Task: estimate the transition-state theory on HSE06-D3(BJ)//r²SCAN+rVV10 with a ωB97M-V cluster correction result for the etch step (*O)3Si(OH) + HF(g) → (*O)2SiF(OH) + *OH (HF breaking the Si-O back bond) on amorphous SiO2 with 1.4 free OH per nm² (at the Si that starts bonded to O at 1.62, O at 1.64, O at 1.64 and O at 1.66 Å, whose 1.64 Å bond breaks, 1.45 nm² cell) (remark: r2SCAN+rVV10 missed its lab check on barriers; one patch of a glass that a learned potential made; one site of one small amorphous model; the surface is metastable, as it has a lower form).
Answer: base-10 logarithm of the reaction rate in s⁻¹ per unoccupied site, starting from the gaseous reactant at 1 Torr and 25 °C -8.0, base-10 logarithm of the reaction rate in s⁻¹ per unoccupied site, starting from the gaseous reactant at 1 Torr and 250 °C -3.8 and base-10 logarithm of the reaction rate in s⁻¹ per unoccupied site, starting from the gaseous reactant at 1 Torr and 600 °C -1.5

Task: estimate the transition-state theory on r²SCAN+rVV10 result for the etch step (*Si)2(*SiH)SiH + HCl(g) → (*Si)2(*SiH)SiCl + H2(g) (HCl replacing H) on Si(100)-(2×1) slab fully H-capped at the dimers, one H per dimer atom (1.18 nm² slab cell) (remark: this method missed its lab check on barriers).
Answer: log10 of the rate per vacant site in s⁻¹ for barrier crossing from the gas phase, 1 Torr and 25 °C -14.6, log10 of the rate per vacant site in s⁻¹ for barrier crossing from the gas phase, 1 Torr and 250 °C -6.9, log10 of the rate per vacant site in s⁻¹ for barrier crossing from the gas phase, 1 Torr and 600 °C -2.6, log10 of the rate coefficient in s⁻¹ for crossing the activation barrier from the adsorbed state, 25 °C -7.9 and log10 of the rate coefficient in s⁻¹ for crossing the activation barrier from the adsorbed state, 250 °C 0.7